{"formula": "Ba2SrB2O6", "sg": "C2/m", "xc": "r2SCAN meta-GGA", "lattice constant a [Å]": 9.827, "lattice constant b [Å]": 5.492, "lattice constant c [Å]": 6.897}
{"formula": "Y2PbTe4", "sg": "P-1", "case": "V_Te^0 defect (5-fold site), 35-atom supercell", "xc": "HSE06 hybrid DFT", "calculated widest gap near the Fermi level [eV]": 0.736, "calculated gap between filled and empty levels [eV]": 0.496}
{"formula": "Ca2Cu2Si(010)", "sg": "C2/c", "case": "film 11.0 angstroms in thickness", "xc": "r²SCAN+D3(BJ)", "density of states within about 0.2 eV of the Fermi level [states/eV per atom]": 0.404}
{"formula": "In2AlNAs2(100)", "sg": "I-4m2", "case": "film 4.0 angstroms in thickness", "xc": "r2SCAN meta-GGA", "ionization energy [eV]": 4.92}